DFT results

Compound & Symmetry & System & Functional & Result \\
\hline
karrooite (magnesium dititanate) & Cmcm, #63 & XPS O 1s signal & HSE06 & binding energy with respect to the top of the valence band 526.29 eV \\
Ba2In2O5 & Ima2 & - & r2SCAN & mean coefficient of linear thermal expansion at 100 K 5.6 ppm/°C; mean coefficient of linear thermal expansion at 200 K 8.5 ppm/°C; mean coefficient of linear thermal expansion at 300 K 9.8 ppm/°C; mean coefficient of linear thermal expansion at 400 K 10.4 ppm/°C; mean coefficient of linear thermal expansion at 500 K 10.8 ppm/°C; mean coefficient of linear thermal expansion at 700 K 11.1 ppm/°C \\
monoclinic LiYO$_{2}$ & - & - & r2SCAN & minimum lithium–oxygen bond distance d$_{min}$ 1.89 angstrom; minimum yttrium–oxygen bond distance d$_{min}$ 2.20 angstrom \\
YBi$_{2}$O$_{4}$Cl & P4/mmm, #123 & - & r²SCAN with spin–orbit coupling & intrinsic electron or hole concentration at 900 K 2.4e+15 cm⁻³ \\
Cs2PdI2Br4 & I4/mmm & - & r²SCAN+rVV10 & vibrational contribution to the free energy at 50 K 14 meV atom⁻¹; vibrational contribution to the free energy at 100 K 4 meV atom⁻¹; vibrational contribution to the free energy at 200 K -32 meV atom⁻¹; vibrational contribution to the free energy at 298 K -79 meV atom⁻¹; vibrational contribution to the free energy at 600 K -269 meV atom⁻¹; vibrational contribution to the free energy at 1000 K -581 meV atom⁻¹ \\
Mg4Rh7P6 & Im-3m & - & r2SCAN & minimum rhodium–phosphorus bond distance d$_{min}$ 2.42 angstrom; minimum magnesium–rhodium bond distance d$_{min}$ 2.78 angstrom \\
wurtzite indium antimonide & - & - & HSE06 with spin–orbit coupling & undoped electrical conductivity over relaxation time along the a axis at 300 K 0.049 ×10¹⁸ per Ω m s; undoped electrical conductivity over relaxation time along the a axis at 600 K 0.39 ×10¹⁸ per Ω m s; undoped electrical conductivity over relaxation time along the a axis at 900 K 0.96 ×10¹⁸ per Ω m s; conductivity-to-relaxation-time ratio (undoped, c direction, 300 K) 0.044 ×10¹⁸ per Ω m s; conductivity-to-relaxation-time ratio (undoped, c direction, 600 K) 0.38 ×10¹⁸ per Ω m s; conductivity-to-relaxation-time ratio (undoped, c direction, 900 K) 0.95 ×10¹⁸ per Ω m s \\
Sr$_{4}$GaTaO$_{8}$ & Cmmm, #65 & temp. 300 K & r2SCAN & grain-interior phonon thermal conductivity parallel to a at 100 nm grain size 3.1 W/m·K; b-axis κ$_{ph}$ within one 100 nm crystallite 2.3 W/m·K; κ$_{L}$ ∥ c (within one 100 nm grain) 2.9 W/m·K \\